Calculated properties

MnTi₂ (I4/mmm, #139)
functional: r²SCAN
unscreened free-carrier plasma energy ħω_p: 3.58 eV
lowest bare plasma energy over all polarisations: 3.28 eV
lowest plasmon energy: 9.90 eV
αs (opaque sample): 44 %
T_lum (film thickness 10 nm): 15 %
width of the hyperbolic frequency range: 0.00 eV

C₈H₇BF₃K (Pca2₁, #29)
functional: r²SCAN+rVV10
first-neighbor distance r(C–H): 1.08 Å
C–C nearest-neighbor distance: 1.34 Å
first-neighbor distance r(B–F): 1.42 Å
first-neighbor distance r(K–F): 2.60 Å

BiAgTi₆ (Amm2, #38)
functional: r²SCAN
average partial charge on titanium by Bader partitioning: 0.57 e
average partial charge on silver by Bader partitioning: -1.81 e
average partial charge on bismuth by Bader partitioning: -1.62 e

CaPd4Ga2Al (R-3m)
functional: r²SCAN
Ca 3d partial density of states at the Fermi level per eV per Ca atom: 0.39
Pd 4d partial density of states at the Fermi level per eV per Pd atom: 0.23
Ga 4s partial density of states at the Fermi level per eV per Ga atom: 0.084
Ga 4p partial density of states at the Fermi level per eV per Ga atom: 0.44
Al 3p partial density of states at the Fermi level per eV per Al atom: 0.25

KIBr (C2/m, #12)
functional: r²SCAN+rVV10
theoretical Eg^dir (with SOC): 2.00 eV

NiY₂Se (Cmcm, #63)
functional: r²SCAN
absorption cross section per particle volume (C_abs/V) for a small sphere immersed in water, 400 to 700 nm: 27 μm²/μm³
absorption cross section per particle volume (C_abs/V) for a small sphere immersed in water, 700 to 1350 nm: 8.2 μm²/μm³

ZrCuKTe₂S (Cmcm, #63)
functional: r²SCAN+rVV10
density of electronic states at εF: 0.030 per eV per atom

Sr8Ag2Ge (Cm)
functional: r²SCAN
cell volume per atom: 42.0 Å³/atom

BiPd₂Sr (Pmmn, #59)
functional: r²SCAN+rVV10
ΔHf: -0.64 eV/atom

ScBaF₆ (R3̄m, #166)
functional: r²SCAN
average partial charge on barium by Bader partitioning: 1.78 e
average partial charge on scandium by Bader partitioning: 2.24 e
average partial charge on fluorine by Bader partitioning: -0.67 e

Ir₂Ca₃C (C2/c, #15)
functional: r²SCAN
optical dielectric constant (real part, 633 nm): 1.8
imaginary relative permittivity (2nk) at 633 nm: 9.1

PdPbLi₂Cl₈ (P1̄, #2)
functional: r²SCAN+rVV10
electron effective mass for density of states calculations: 1.4 m_0
NC (300 K): 4.3e+19 per cm³
E_CB2 − E_CB1: 0.63 eV
hole effective mass mh*: 3.2 m_0
mdh*: 5.1 m_0
effective density of states in the valence band at 300 K: 2.9e+20 per cm³

Ir₄Hf₃Mg (R3̄m, #166)
functional: r²SCAN
first-neighbor distance r(Hf–Ir): 2.73 Å
first-neighbor distance r(Mg–Ir): 2.83 Å

SrPdTl2 (Cmcm)
functional: r²SCAN
electric field gradient Vzz at Sr: 4.51 ×10²¹ V/m²
(Vxx − Vyy)/Vzz at the Sr site: 0.72
absolute value of the nuclear quadrupole coupling constant of strontium: 33.2 MHz
highest zero-field quadrupole resonance frequency of the Sr nuclei: 5.30 MHz
electric field gradient Vzz at Pd: 4.96 ×10²¹ V/m²
(Vxx − Vyy)/Vzz at the Pd site: 0.07

Ag5Au4Sn (C2/m)
functional: r²SCAN
unscreened free-carrier plasma energy ħω_p: 7.01 eV
lowest bare plasma energy over all polarisations: 6.38 eV
Q_LSP (−ε′/ε″) at 633 nm: 1.7
αs (opaque sample): 21 %
T_lum (film thickness 10 nm): 37 %
width of the hyperbolic frequency range: 0.00 eV

In₇Au₄Ba₃ (C2/m, #12)
functional: r²SCAN
density of electronic states at εF: 0.55 per eV per atom

AlCu₃ (Pnma, #62)
functional: r²SCAN
cell volume per atom: 12.2 Å³/atom

HfZrTiNi3PdAs4 (Pm)
functional: r²SCAN
plasma frequency: 1.04 eV
Fermi velocity vF (rms): 1.97 ×10⁵ m/s
product of electrical resistivity ρ and carrier mean free path λ: 98.5 ×10⁻¹⁶ Ω m²
ħω_p,min: 0.80 eV
max. plasma freq.: 1.16 eV
ρ0λ along the best axis: 82.3 ×10⁻¹⁶ Ω m²

Ag₂BaSiTeS₃ (Cm, #8)
functional: HSE
theoretical smallest direct band-gap energy Eg,dir: 2.10 eV
theoretical band gap including spin-orbit coupling: 1.79 eV
theoretical Eg^dir (with SOC): 2.09 eV

GaCu₂SeS₂ (Cc, #9)
functional: r²SCAN
remark: metallic, and in good metals electrons carry most of the heat
B/G: 2.81
speed of sound (longitudinal): 4.93 km/s
transverse wave speed cT: 2.42 km/s
Debye-averaged speed of sound: 2.72 km/s
T_Debye: 303 K
κL,min: 0.76 W m-1 K-1

C₉H₈N₂O₂S (P2₁, #4)
functional: r²SCAN+rVV10
electron effective mass for density of states calculations: 5.0 m_0
NC (300 K): 2.8e+20 per cm³
E_CB2 − E_CB1: 0.00 eV
hole effective mass mh*: 5.1 m_0
mdh*: 9.8 m_0
effective density of states in the valence band at 300 K: 7.7e+20 per cm³

Yb2CoFeO6 (C2/m)
functional: r²SCAN+U shifted to the HSE06 gap
photon energy hν at the 1 per micron onset of direct absorption: 3.39 eV
theoretical energy difference ΔE (absorption onset minus band gap): 0.58 eV
photon energy hν at the 10 per micron onset of direct absorption: 3.45 eV
589 nm absorption coefficient due to k-conserving transitions: 0.00 per μm
maximum theoretical PV efficiency for a 0.5-micrometer-thick absorber (direct absorption only): 1.4 %

In₂Ni₂Sc (P4/nmm, #129)
functional: r²SCAN
reflectivity at 450 nm: 51 %
reflectivity at 550 nm: 55 %
reflectivity at 633 nm: 56 %
reflectivity at 650 nm: 55 %

La2ZnAl (Pmm2)
functional: r²SCAN
ΔHf: -0.36 eV/atom